Calculated properties

When the (061) facet of orthorhombic scandium indium oxide (Sc2InO) (Cmcm) is calculated with r²SCAN, the work function is 3.33 eV. When the (131) facet of monoclinic tin telluride (Sn6Te5) (C2/m) is calculated with r²SCAN+rVV10, the work function is 4.18 eV. We ran r²SCAN on the (010) facet of orthorhombic Ba-Rh-Sn compound BaRhSn (Pnma) and found that its work function is 2.65 eV. We ran r²SCAN on the (10-12) facet of trigonal Mn-Fe-Al compound Mn2Fe3Al4 (P-3m1) and found that its work function is 4.29 eV. When the (211) facet of tetragonal niobium chromium silicide (Nb4CrSi3) (I4/mcm) (spin-restricted) is calculated with GGA-PBEsol, the work function is 3.77 eV. When the (11-23) facet of rhombohedral titanium nitride (Ti3N) (R-3c) is calculated with r²SCAN, the work function is 4.04 eV. We ran r²SCAN on the (102) facet of tetragonal bismuth scandium oxide (BiSc2O2) (I4/mmm) and found that its work function is 3.62 eV. We ran r²SCAN on the (010) facet of orthorhombic Ti-V-Mn compound Ti4V3Mn5 (Amm2) and found that its work function is 4.05 eV. When the (30-1) surface of Th5Rh2 (C2/c) is calculated with r²SCAN, the work function is 3.14 eV. When the (101) facet of tetragonal In4AsSe3 (I4/mmm) is calculated with r²SCAN+rVV10, the work function is 4.19 eV. When the (10-10) facet of hexagonal Lu-Fe-Bi compound Lu6FeBi2 (P-62m) is calculated with r²SCAN+rVV10, the work function is 3.32 eV. We ran r²SCAN on the (112) facet of tetragonal hafnium germanide (Hf5Ge3) (I4/mcm) and found that its work function is 3.67 eV. When the (10-14) facet of hexagonal thorium platinum arsenide (Th2PtAs2) (P63/mmc) is calculated with r²SCAN+rVV10, the work function is 3.38 eV. When the (011) surface of KEr4Ge4 (Pnma) is calculated with r²SCAN, the work function is 2.88 eV. When the (151) facet of orthorhombic scandium silicide (Sc5Si6) (Cmmm) is calculated with r²SCAN, the work function is 4.06 eV. When the (10-13) facet of hexagonal yttrium scandium boride (YScB4) (P6/mmm) is calculated with r²SCAN, the work function is 3.07 eV. When the (301) facet of tetragonal Ta-Mo compound Ta8Mo (I4/mmm) is calculated with r²SCAN, the work function is 4.81 eV. When the (101) facet of orthorhombic titanium iridium germanide (TiIrGe) (Pnma) is calculated with r²SCAN, the work function is 4.25 eV. When the (11-22) facet of hexagonal Sc-Zr-In compound Sc3Zr2In3 (P63/mcm) is calculated with r²SCAN, the work function is 3.67 eV. When the (0001) facet of rhombohedral sodium gallium germanide (Na6GaGe2) (R-3m) is calculated with r²SCAN+rVV10, the work function is 2.22 eV. When the (01-13) facet of trigonal titanium tantalum carbide (Ti3Ta2C4) (P-3m1) is calculated with r²SCAN, the work function is 4.39 eV. When the (100) facet of tetragonal lanthanum indium germanide (La2InGe2) (P4/mbm) is calculated with r²SCAN+rVV10, the work function is 3.63 eV. When the (101) facet of tetragonal dizirconium silicide (I4/mcm) is calculated with r²SCAN+rVV10, the work function is 3.34 eV. We ran r²SCAN on the (001) surface of Hf2SiAs3 (P-4m2) and found that its work function is 5.38 eV.